Simulation summary

MgRu5Y6 (Immm) / r2SCAN+SOC / density of states within about 0.4 eV of the Fermi level: 0.597 states/eV per atom
Y4SiGeS2 (I-4m2), As substituting for Ge, 1 in 4 / PBEsol / density of states within about 0.4 eV of the Fermi level: 0.217 states/eV per atom
TiAu2 (I4/mmm), Mg substituting for Au, 5.56% Mg / PBEsol / density of states within about 0.4 eV of the Fermi level: 0.780 states/eV per atom / spin polarisation near the Fermi level: 22.95 % / net spin moment of the cell: 3.56 μB / largest spin moment on one atom: 0.359 μB
Bi3InSe6 (P21/m), (010) surface, 4.1 Å film / N12 / calculated smallest direct gap: 1.249 eV
Nb5GaSb2 (C2/c) / PBEsol / density of states within about 0.4 eV of the Fermi level: 0.585 states/eV per atom
PtTa (P4/nmm), (110) face, 14.2 Å thick film / r2SCAN / mean distance to the nearest neighbour: 2.641 Å / distance between the film's outermost nuclei: 11.86 Å / shortest distance between two atoms: 2.595 Å
PbFCl-type FNdS, (001) face, 6.8 Å thick film / HSE06 / net moment: 1.00 μB/atom
Sn2S3Se (P3m1), I substituting for S (site 1 of 3), 1 in 12 / LDA / calculated widest gap near the Fermi level: 0.461 eV / calculated gap between filled and empty levels: 0.000 eV
FeGa3Ge2La3 (P-62m), (10-10) face, 18.5 Å thick film / PBEsol / calculated band gap: 0.00 eV
Al2As6Ga3In (C2), (100) face, 6.1 Å thick film / HISS+SOC / ionization energy: 5.81 eV
GeMnNa2O4 (Pc), Sb_Mn, substituted fraction x = 1/4 / r2SCAN / net spin moment of the cell: 16 μB / largest spin moment on one atom: 4.191 μB
AcHgIO6 (P312), neutral I_i, supercell size: 27 atoms / LAK (remark: doubtful) / calculated widest gap near the Fermi level: 0.943 eV
La3ScSn12 (P4/mmm), neutral N_i, supercell size: 32 atoms / PBEsol (remark: doubtful) / density of states within about 0.4 eV of the Fermi level: 0.531 states/eV per atom
Mg2Pd4Sn3, (001) film, about 9 Å thick ({0001} on the underlying hexagonal axes), with Si for the outermost Sn / HSE12s / density of states within about 0.2 eV of the Fermi level: 0.315 states/eV per atom
Ir4PdSc5 (P4/mmm) / r2SCAN / volume: 16.9 Å³/atom
AlMo8NiW2 (P-1) / PBEsol / bulk modulus: 257 GPa
B4InP5 (Imm2), Cd_In, substituted fraction x = 1/5 / HSE06 / substitution energy: -0.12 eV
CaYRhGa (Amm2) / PBEsol (remark: without LO-TO splitting) / top optical phonon: 218 cm-1
Al2Hf2Ni3Pd (P3m1), (11-20) face, 6.1 Å thick film / r2SCAN / surface energy: 2.18 J/m2
Cs2WClBr5 (I4mm), neutral W-on-Br antisite (site 1 of 2), 36-atom cell / r2SCAN / mean outward shift of the defect site's first shell of neighbours: -1.634 Å / largest shift of a host atom: 1.634 Å
β-Cu2V2O7 (C2/c) / MACE-MPA-0 (machine-learned potential) (remark: not the ground state) / shear modulus (Hill average): 22.60 GPa / Young's modulus (Hill average): 56.12 GPa / Poisson's ratio (Hill average): 0.242 / longitudinal speed of sound in a polycrystal: 4.312 km/s / transverse speed of sound in a polycrystal: 2.517 km/s / elastic Debye temperature: 341.4 K
barium tellurate (P21/c), (001) face, 20.3 Å thick film / LAK / electron affinity: 2.36 eV
AgPdSi2Zn (C2) / PBEsol / calculated band gap: 0.00 eV
Au4La3Sr (P4/mmm), neutral V_La (site 1 of 3), 32-atom supercell, elemental reference states / PBEsol / defect formation energy: 1.80 eV